W2SSe3 (P3m1), neutral Se-on-W antisite (next to 3 S and 3 Se), 24-atom cell, from the pure elements by r2SCAN+rVV10 (remark: doubtful: it includes the strain energy of another functional's geometry) -> energy of formation 5.58 eV
R8 Si (R-3), neutral Si interstitial, 32-atom cell, from the pure elements by DFT (LDA) (remark: doubtful: it includes the strain energy of another functional's geometry) -> energy of formation 2.26 eV
SnHfSi2O8 (Cmm2, No. 35), Vac_O (q = 0) defect (site 4 of 4), 24 atoms per supercell, pure elements as reference by DFT-PBE -> energy of formation 5.48 eV
2H-MoS2 (P63/mmc), neutral S interstitial, 24-atom cell, S-rich by DFT (r2SCAN) (remark: doubtful: it includes the strain energy of another functional's geometry) -> energy of formation 3.68 eV
In2SbAs (P-4m2, No. 115), Sb_As (q = 0) defect, 32 atoms per supercell, pure elements as reference by PET-MAD-S 1.6 (machine-learned potential) -> energy of formation 0.31 eV
Zn3MgO4 (P-43m, No. 215), Vac_Zn (q = 0) defect, 32 atoms per supercell, pure elements as reference by PET-OMat-S+D3(BJ) (machine-learned potential) -> energy of formation 5.76 eV
SiGe (Cm), neutral Si interstitial, 36-atom cell, Si-rich by DFT (r2SCAN) (remark: doubtful: it includes the strain energy of another functional's geometry) -> energy of formation 4.01 eV
SnSi4C5 (R3m), neutral C vacancy (site 5 of 5), 30-atom cell, from the pure elements by DFT-PBE -> energy of formation 0.04 eV